Calculated properties

Task: estimate the DFT-r2SCAN result for BaAu2GaGe (I-4m2, #119).
Answer: abs. cross section per particle volume (small sphere in water, 400–700 nm) 20 μm²/μm³ and abs. cross section per particle volume (small sphere in water, 700–1350 nm) 4.8 μm²/μm³

Q: What does DFT-r2SCAN give for ZnAlPS (R3m, #160)?
A: The energy offset between the first and second valence bands is 0.00 eV.